DFT results

With DFT (r2SCAN), we obtain for InGaAlSb3 (C2221) (remark: without LO-TO splitting) a top optical phonon of 318 cm-1.

With hybrid DFT (HSE06), we obtain for TaPt2Ag (I4/mmm) (keeping the HfPt2Ag lattice) (remark: without LO-TO splitting) a top optical phonon of 172 cm-1.

With DFT (PBEsol), we obtain for YCuAl5 (P4/mmm) (remark: without LO-TO splitting) a top optical phonon of 338 cm-1.

With SevenNet-0 (machine-learned potential), we obtain for Hf3Si4C7 (R3m) (remark: without LO-TO splitting) a top optical phonon of 835 cm-1.

With DFT (r2SCAN), we obtain for NbGaBr6 (R-3) (remark: without LO-TO splitting) a top optical phonon of 210 cm-1.

Calculations on TaIrCoNi (I-4m2) with MACE-MPA-0 (machine-learned potential) (remark: without LO-TO splitting) yield a top optical phonon of 190 cm-1.

With r2SCAN+D3(BJ), we obtain for NaAgF2 (P21/m) (+2% [100] uniaxial strain, lateral dimensions fixed) (remark: without LO-TO splitting) a top optical phonon of 314 cm-1.

With PET-OMat-S (machine-learned potential), we obtain for Mg3ZnCd (Imm2) (at 2 GPa) (remark: without LO-TO splitting) a top optical phonon of 286 cm-1.

Calculations on Ge3SSe2 (C2/m) with PET-OMat-S (machine-learned potential) (remark: without LO-TO splitting) yield a top optical phonon of 208 cm-1.

With DFT (r2SCAN), we obtain for Ta2Si3C5 (P3m1) (under uniaxial strain of -0.75% in the [0001] direction) (remark: without LO-TO splitting) a top optical phonon of 830 cm-1.

With PET-OMat-S (machine-learned potential), we obtain for HfZr2NbN4 (I4/mmm) (remark: without LO-TO splitting) a top optical phonon of 511 cm-1.

With MACE-MPA-0 (machine-learned potential), we obtain for FeCu2Ga4 (I4/mmm) (-3% biaxial strain in the (100) plane) (remark: without LO-TO splitting) a top optical phonon of 291 cm-1.